Simulation summary

According to ωB97M-V//r²SCAN+rVV10, the reaction ZrCl2* + F* + HCl(g) → ZrCl3* + HF(g) at a top Zr atom (originally bonded to 6 F) on β-ZrF₄ (100) facet (1.54 nm² cell) (remark: not checked against measurements; a state may be metastable) has a ligand uptake energy (negative = exothermic) of 0.59 eV.